Simulation summary

polar orthorhombic (Pca21) HfO2 with Mg on 3.12% of the cation sites and compensating vacancies on 1.56% of the O sites ((001) film at -3% biaxial strain, one quasi-random Hf31MgO63 cell, uniform polarization reversal with the polar and spacer layers swapping roles) was studied in r2SCAN+rVV10 (remark: not checked against measurements), where its energy barrier to polarisation reversal, ΔE_b equals 88.8 meV per formula unit, its end-point energy difference of the switching path (final minus initial) at fixed dopant arrangement equals 28.2 meV per formula unit and its switched charge density along c divided by two (P_s) equals 60.0 μC/cm2.
Within ωB97M-V/C-PCM//B3LYP-D4, aqueous Si-N bond scission in SiF₃-NHSiH₃ (a cluster representing silicon nitride) by H₃PO₄ in the presence of H₃O⁺ (reactants plus 3 explicit H2O, preformed etchant complex conc. 1 M, associative mechanism) (remark: this method missed its lab check; ωB97M-V's Si-N barriers are far below those from measured etch rates) is found to have a Gibbs free energy of activation ΔG‡ at 25 °C for the greatest climb from the reactants or any previously reached minimum of 60.9 kJ mol⁻¹ and a lg(k/s⁻¹) per bond from Eyring theory at 25 °C and c(preassociated etchant) = 1 mol/L of 2.1.
Within LAK on r2SCAN geometries, an O atom (bonded to 2 In and 2 Ga; 2.76 Å from the defect) at interstitial H (charge -1; as H on metal; nearest metals In at 1.9 Å, In at 1.9 Å, Ga at 2.7 Å, Ga at 2.8 Å and Ga at 3.3 Å) in a-In-Ga-O (cation ratio In:Ga = 1:2) (remark: such values missed their lab check; a learned potential made the glass; usually not the lowest form at this charge) is found to have a C_Q (e²qQ/h) of ¹⁷O of 3.40 MHz.
One NO molecule in fluorosilicate glass (SiOF) with 7% F (modelled as Si36F8O68) (at one cell's bottleneck, in a ring of 9 Si and 9 O atoms, centred 1.58 Å from the nearest atom of the undisturbed glass, closest contact N to F 2.38 Å, at the transition state) was studied in r2SCAN+rVV10 (remark: the glass is a bond-switching model; the search can miss sites where the gas takes an electron or reacts; a lower path may be missing), where its highest harmonic eigenfrequency of the guest with the glass immobilised equals 1990 1/cm, its guest harm. vib. freq. (2nd highest, glass fixed) equals 280 1/cm, its 3rd highest harmonic frequency of the guest (host atoms fixed) equals 270 1/cm, its 4th highest harmonic frequency of the guest (host atoms fixed) equals 190 1/cm and its 5th highest harmonic frequency of the guest (host atoms fixed) equals 110 1/cm.
Within RPBE on rescaled rev-vdW-DF2 geometries, the Si-terminated tetragonal WSi₂(112) surface with one Si atom at 0.5 Å depth replaced by Hf (remark: the same calculation in rev-vdW-DF2 missed its lab check on pure metals) is found to have an energy to replace one silicon atom with hafnium using the elemental solids as reservoirs of 0.09 eV and an energy of the impurity at this site relative to the same kind of site 4.4 Å deep (negative means more stable here) of -1.19 eV.
V_Si near the interface of Si₀.₇₅Ge₀.₂₅ grown pseudomorphically on Si(001) (4.8 Å into the Si0.75Ge0.25 from interface 1, at a site bonded to 4 Si, Fermi level at the VBM of Si0.75Ge0.25, against Si) was studied in r2SCAN (remark: one site in one model; the defect moves or rebonds away from this site; not checked against measurements), where its formation energy for a defect charge of +2 equals 4.03 eV and its formation energy for a defect charge of +1 equals 3.78 eV.
Within harmonic transition-state theory on optB88-vdW//rev-vdW-DF2, the reaction CHC* → CH* + C* on Si-terminated Mo5Si3(110) (remark: the same calculation in rev-vdW-DF2 missed its lab check on barriers; the barrier may be far too high, as the path may not begin at the reactant's lowest pose) is found to have a 200 °C forward rate constant, log10(k/s⁻¹) of -5.5, a 300 °C forward rate constant, log10(k/s⁻¹) of -2.3, a 400 °C forward rate constant, log10(k/s⁻¹) of -0.1 and a log10 of the reverse rate constant in s⁻¹ at 300 °C, per site at unit coverages of 0.5.
Within HSE06, B on Si's site next to interstitial Cu in alpha-quartz SiO2 [P3221] (charge +1, spin 1/2, about C1 symmetry, nucleus: O with 1 B at 1.54 Å, 1 Si at 1.66 Å and 1 Cu at 2.00 Å, 2.0 Å from the atom with the most spin) is found to have a PAW-sphere p spin population of the atom of 0.057 electrons.
tetragonal P42/nmc Hf₀.₅Zr₀.₅O₂ with Bi substituting 12.5% of the cation sites and charge-compensating vacancies on 3.12% of the O sites (zero pressure, one Hf₁₄Zr₁₄Bi₄O₆₂ SQS) was studied in HSE06 (remark: not checked against measurements; the tetragonal cell is distorted, and is tetragonal only on average), where its direction-averaged optical permittivity equals 4.76.
Within harmonic transition-state theory on optB88-vdW//rev-vdW-DF2, the Mo(NH₂)F₅(ad) → Mo(HF)(NH)F₄(ad) step on the Mo/N termination of β-Mo₂N(001) (remark: the same calculation in rev-vdW-DF2 missed its lab check on barriers; only an estimate, as no saddle converged; further bonds break past the saddle) is found to have a 200 °C forward rate constant, log10(k/s⁻¹) of 1.4, a 300 °C forward rate constant, log10(k/s⁻¹) of 3.6 and a 400 °C forward rate constant, log10(k/s⁻¹) of 5.2.
Within r2SCAN, B at a Σ = 13 (314̄0)[0001] symmetric tilt GB in hexagonal close-packed Ru (optimal segregation site, A = 0.83 nm² per solute atom) is found to have a nearest Ru neighbor distance of the B solute of 2.01 angstrom, a net Bader charge of the B solute of -0.08 e and a Voronoi cell volume of the B solute of 10.1 Å³.
germanium-doped ZrO₂ in the polar Pca2_1 phase, Ge on 6.25% of cation sites ((111)-oriented film at -2% epitaxial strain, biaxial, one Zr₃₀Ge₂O₆₄ special quasirandom structure, uniform switching through the t-phase) was studied in r2SCAN+rVV10 (remark: not checked against measurements; the path passes a structure below both polar states), where its energy barrier to polarisation reversal, ΔE_b equals 3.8 meV per formula unit.
Within PBEsol ΔSCF on HSE06 geometries, an Al atom (bonded to 4 O at 1.74 to 1.81 Å; 3.0 Å from the defect's centre; 1.3 Å into the amorphous Al2O3 from the interface) at an O vacancy (charge +2; 2.0 Å into the amorphous Al2O3 from the interface) in a stack of all-amorphous Al₂O₃-on-InGaZnO₄ stack (remark: atoms' shifts narrowly missed their lab check; one small model of the interface; includes a wider rearrangement of the stack; the frozen core made Al's shifts 12% off in test molecules) is found to have a final-state contribution to the Al 2p core-level shift relative to the mean line inside defect-free amorphous Al₂O₃ of -0.05 eV.
Within LAK on r2SCAN geometries, an In atom (neighbours O at 2.07, 2.10, 2.14, 2.16 and 2.24 Å; nearest metal In at 3.28 Å; 3.49 Å from the defect) at an O vacancy (charge +1; the missing O was bonded to 2 In, 1 Ga and 1 Zn; nearest metals Zn at 1.9 Å, In at 2.2 Å, Ga at 2.4 Å, In at 2.6 Å and Zn at 3.1 Å) in amorphous In-Ga-Zn oxide (In:Ga:Zn = 2:1:2) (remark: not checked against measurements; a learned potential made the glass; it may ionize in a larger cell; the isotropic part lacks core polarization; this form is never the stable one in HSE06) is found to have an isotropic hyperfine parameter a for In-115 of 93.0 MHz, a smallest-magnitude principal value of the ¹¹⁵In hyperfine tensor of 91.0 MHz, a second-strongest principal hyperfine coupling to the indium-115 nucleus of 92.0 MHz and a ¹¹⁵In A-tensor principal value (largest by absolute value) of 94.0 MHz.
one nickel atom on an unsupported 1H-phase MoTe₂ monolayer with one tellurium vacancy on the upper side (at the saddle point for penetration through the sheet) was studied in r2SCAN+rVV10, where its z − z_mid, with z_mid the mid-plane of the sheet equals -0.10 angstrom, its Bader effective charge of Ni, positive for electron loss equals -0.25 e, its Hirshfeld magnetic moment of Ni equals 0.00 Bohr magnetons, its total magnetization equals 0 Bohr magnetons, its d_min(Ni–Mo) equals 2.35 angstrom and its d_min(Ni–Te) equals 2.61 angstrom.
Within r2SCAN on PBEsol geometries, Ru_Mo at the 1/2⟨111⟩ edge dislocation in molybdenum (Mo) [Im3̄m] (b = 1/2⟨111⟩, line direction ⟨112⟩, slip plane (110), defect spacing of 7.7 Å along the line) (remark: this method missed its lab check in other metals) is found to have an E_b to the dislocation, positive if attractive of 0.95 eV.
The reaction [C6H5N]H* + HfCl4 → [C6H5N]HfCl3* + HCl at a full inhibitor layer of aniline (bound by aniline + OH* → C6H6N* + H2O; 3.9 per nm²) on a-Ta₂O₅ slab with 4.7 surface OH per nm² (A = 1.27 nm² per cell) was studied in HSE06-D3(BJ)//r2SCAN+rVV10 (remark: not checked against measurements; one patch of a glass that a learned potential made; the slab has a lower form), where its ΔE_TS (vs. separated reactants) equals 1.29 eV, its activation barrier from the adsorbed state equals 2.02 eV, its reaction energy from the separated reactants to the adsorbed products equals 1.02 eV and its ΔE_rxn (separated reactants → separated products) equals 1.05 eV.
The band of the Si-Si stretch of SiH bonded to Ge and two Si (mixed with the motion of the slab's own bonds; one mode per cell) at the reacting site after the step SiH2* → SiH* + H* (bridging neighbouring atoms of two dimers in one row (Si and Ge)) on otherwise bare Si(001)-2×1 (in-plane cell area of 2.4 nm²) was studied in rev-vdW-DF2 (remark: the product may have lower forms), where its mean bond distance of the stretching bonds equals 2.387 angstrom.
near-interface Si dangling bond (back bonds: 2 Si, 1 O) in HfSiO₄ on Si(001) (0.6 Å into the Si from interface 2, the lower (001) face of Si against HfSiO4, total charge 0, reaction: Si• + HF → Si-F + H) was studied in HISS (remark: one path at one site in one model; the released atom ends up bonded, not free; an end point may not be fully relaxed; the path dips below its start; not checked against measurements), where its reaction energy ΔE_r (E_FS − E_IS) equals -0.70 eV.
Within B2GP-PLYP-D3(BJ)//ωB97X-D3(BJ), the gas-phase dissociative electron attachment e⁻ + SiH3(CH2tBu) → SiH2(CH2tBu)⁻ + H (remark: not checked against measurements) is found to have a 0 K thermochemical threshold energy of 2.69 eV.
Within transition-state theory on ωB97M-V//r2SCAN+rVV10, the reaction MoO2Cl* + H2 → MoHO2* + HCl on amorphous WO3 with 4.1 OH per nm² (a model of tungsten's native oxide), carrying the product of O-H* + MoO2Cl2 → O-MoO2Cl* + HCl (1.46 nm² cell, gas at 10 Pa) (remark: not checked against measurements; one patch of a glass that a learned potential made; the precursor's own reaction is doubtful) is found to have a k_B T² d ln k_des/dT for the gaseous product at 250 °C of 0.23 eV and a log10 of the desorption rate constant of the gaseous product in s⁻¹ at 250 °C of 12.3.
Within B2GP-PLYP-D3(BJ)//ωB97X-D3(BJ), gaseous IrCp(PF3) (name: (cyclopentadienyl)(trifluorophosphine)iridium) (remark: not checked against measurements) is found to have an anion vertical detachment energy of 2.35 eV.
the Σ3 [11̄0] (551̄)/(117) asymmetrical tilt grain boundary in diamond-structure germanium was studied in r2SCAN (remark: may depend on the cell's size), where its distance from the centre of the largest interstitial void to the nearest atomic nucleus equals 3.06 angstrom.
Within r2SCAN, an O atom (neighbours Zn at 1.99 Å (which has 4 O), Ga at 2.06 Å (5 O), In at 2.22 Å (5 O), In at 2.39 Å (4 O); 3.49 Å from the defect) at an O vacancy holding one H (charge 0; as H on metal; the missing O was bonded to 1 In, 1 Ga and 1 Zn; nearest metals Zn at 1.9 Å, In at 2.2 Å, Ga at 2.9 Å, Zn at 3.3 Å and Zn at 3.7 Å) in amorphous indium gallium zinc oxide with an atomic ratio of In:Ga:Zn = 1:3:2 (remark: not checked against measurements; a learned potential made the glass; this form is never the stable one in HSE06) is found to have a ¹⁷O a_iso of -45.5 MHz, a ¹⁷O hyperfine principal value (smallest in magnitude) of -34.7 MHz, a ¹⁷O HFC tensor principal value of intermediate magnitude of -34.7 MHz and a ¹⁷O hyperfine principal value (largest in magnitude) of -67.0 MHz.
The reaction Al(CH3)3* → Al vacancy + Al(CH3)3(g) at a top Al atom (originally bonded to 3 F and 3 O) on fluorinated α-Al₂O₃(0001) with 10.2 F/nm² (reconstructed surface, 1.37 nm² cell) was studied in HSE06-D3(BJ)//r2SCAN+rVV10 (remark: not checked against measurements; a state may be metastable; the starting site has a lower form; the surface has many rebuilt forms, and lower ones may exist), where its etch product desorption energy equals 3.30 eV.
Within HSE06 on r2SCAN+rVV10 geometries, polar orthorhombic (Pca21) ZrO2 with V on 12.5% of the cation sites and compensating vacancies on 3.12% of the cation sites (stress-free, one quasi-random Zr27V4O64 cell, uniform polarization reversal with oxygen crossing the cation planes, through Pbcm) (remark: not checked against measurements) is found to have an energy barrier to polarisation reversal, ΔE_b of 175.8 meV per formula unit.
Within rev-vdW-DF2, the splitting of an adsorbed CCHCHC molecule into 2 CHC adspecies on Al/Ni-terminated NiAl(110) (remark: not checked against measurements) is found to have a ΔE_r (each adsorbed species calculated separately) of 0.38 eV.
the dissociative attachment of a free electron to MgHCl (gas phase, products MgCl⁻ and H) was studied in CCSD(T)//ωB97X-D3(BJ) (remark: not checked against measurements), where its 0 K thermochemical threshold energy equals 1.36 eV.
Within transition-state theory on r2SCAN+rVV10 (no better than guessing on published processes), the initial uptake of HfCl4 after the inhibitor butanethiol (100 Pa; a layer with a one-molecule gap in each cell wherever it stays) on Mo native oxide (a-MoO₃ model, OH density 4.1 nm⁻²) versus a-SiO₂ (OH density 4.1 nm⁻²) (precursor gas at 10 Pa) (remark: this method missed its lab check on sticking probabilities; first steps on ideal surfaces, not a film's selectivity; one patch of a glass that a learned potential made; the slab has a lower form; this approach missed its lab check on selectivity) is found to have a log₁₀(r(oxidised Mo)/r(SiO₂)), T = 150 °C of 0.0, a log₁₀(r(oxidised Mo)/r(SiO₂)), T = 250 °C of -0.1 and a log₁₀(r(oxidised Mo)/r(SiO₂)), T = 350 °C of -0.2.
Within RPBE + transition-state theory with r2SCAN vibrations, the Al adatom on Al-terminated L12 Al3Sc(210) (unreconstructed surface, lowest-energy termination) (remark: the same calculation in r2SCAN missed its lab check on pure metals' adatoms; the barrier is too low for transition-state theory; this ideal face wouldn't be stable in equilibrium) is found to have a log10 of the single-defect diffusivity in the [001] direction in cm² s⁻¹ at 300 °C of -3.6.
H_i in a-Ga₂O₃ (realization no. 3 of the 180-atom cell) was studied in HSE06 (relaxed in HSE06) + transition-state theory with r2SCAN prefactors (remark: a learned potential made the glass; the activation energy is too high, to judge by measurements), where its lg(D / cm² s⁻¹) at 100 °C, Fermi level at E_C, with trapping at charge -1 equals -18.1, its lg(D / cm² s⁻¹) at 200 °C, Fermi level at E_C, with trapping at charge -1 equals -14.6, its lg(D / cm² s⁻¹) at 300 °C, Fermi level at E_C, with trapping at charge -1 equals -12.3 and its lg(D / cm² s⁻¹) at 400 °C, Fermi level at E_C, with trapping at charge -1 equals -10.7.
an O vacancy capturing one H in amorphous In-Ga-O (In:Ga = 1:5) (no. of sampled sites that can trap electrons: 22, Fermi level position: CBM) was studied in HSE06 (relaxed in HSE06) (remark: a learned potential made the glass; not checked against measurements), where its share of sites most stable in charge state +1 equals 86 % and its share of sites most stable in charge state -1 equals 14 %.